Ni2IO6 (space group C2) was studied in r2SCAN+U, where its net moment equals 0.00 μB per atom.
Within PBE0, In2Si2O7 (space group C2/m) is found to have a net moment of 0.00 μB per atom.
Within r²SCAN, Ti4CN (space group P21/c) is found to have a net moment of 0.00 μB per atom.
Within HSE06, K2NaInP2 (space group Ibam) is found to have a net moment of 0.00 μB per atom.
Within r²SCAN, Ag2CdZn (space group P4/mmm) is found to have a net moment of 0.00 μB per atom.
Within r²SCAN, TaMoN (space group P4/nmm) is found to have a net moment of 0.00 μB per atom.
Sc3S2 (space group R-3m) was studied in r2SCAN+rVV10, where its net moment equals 0.20 μB per atom.
cesium zinc phosphate (space group Pna21) was studied in r²SCAN, where its net moment equals 0.00 μB per atom.
Within r²SCAN, CaHo2ZrN4 (space group I-4m2) (remark: 4f moments left out) is found to have a net moment of 0.00 μB per atom.
Fe3Al2 (space group Fdd2) was studied in r²SCAN, where its net moment equals 1.46 μB per atom.
Within r2SCAN+rVV10, AcVO4 (space group P21/c) is found to have a net moment of 0.00 μB per atom.
Within r²SCAN, LiScF4 (space group I41/a) is found to have a net moment of 0.00 μB per atom.
SrTl7 (space group Fm-3m) was studied in r²SCAN, where its net moment equals 0.00 μB per atom.
Ca2YSbO6 (space group P21/c) was studied in r²SCAN, where its net moment equals 0.00 μB per atom.
Within r²SCAN, lithium tetrachlorogallate (space group P21/c) is found to have a net moment of 0.00 μB per atom.
Within r2SCAN+rVV10, stannite Cu2CdSiTe4 is found to have a net moment of 0.00 μB per atom.
Within r2SCAN+D4, HfS2I2 (space group C2/m) is found to have a net moment of 0.00 μB per atom.
Tl2Ru2O7 (space group Fd-3m) was studied in r²SCAN (remark: the magnetic order is undecided), where its net moment equals 0.00 μB per atom.
Within HSE06+D3, Ag2PbSeS2 (space group Cmc21) is found to have a net moment of 0.00 μB per atom.
Within r²SCAN, Sr2Mg16In (space group Cm) is found to have a net moment of 0.00 μB per atom.
Cu2MgGeTeSe3 (space group Cm) was studied in r²SCAN, where its net moment equals 0.00 μB per atom.
epsilon-Ag2V4O11 (space group C2/m) was studied in r²SCAN, where its net moment equals 0.00 μB per atom.
Within r2SCAN+rVV10, PdSbAs (space group Pmn21) is found to have a net moment of 0.00 μB per atom.
Ca2Cu(PO4)2 (space group C2/m) was studied in r2SCAN+U, where its net moment equals 0.00 μB per atom.